amorphous InGaZnO4 (cooled at 3 K/ps), O atom (bonded to 3 Ga at 1.86 to 1.88 Å), defect-free, quenched sample 3 | LAK on r2SCAN geometries (remark: such values missed their lab check; a learned potential made the glass) | nuclear quadrupole coupling constant C_Q of ¹⁷O: 5.95 MHz